First-principles data

When a molybdenum dopant on an aluminum site in In3AlAs4 (space group P-43m, no. 215) (ordered alloy) is calculated with r²SCAN+rVV10, the distance from the Mo atom to its nearest neighbour, As (charge +1) is 2.48 Å and the displacement of the Mo atom from the lattice site (charge +1) is 0.01 Å.
We ran r2SCAN on a molybdenum dopant on a gallium site in gallium arsenide (remark: this charge state isn't settled) and found that its distance from the Mo atom to its nearest neighbour, As (charge 0) is 2.49 Å and its displacement of the Mo atom from the lattice site (charge 0) is 0.06 Å.
We ran DD-RSH-CAM on molybdenum in an interstitial position in indium arsenide and found that its distance from the Mo atom to its nearest neighbour, As (charge +3) is 2.54 Å and its distance from the Mo atom to its nearest neighbour, As (charge +2) is 2.59 Å.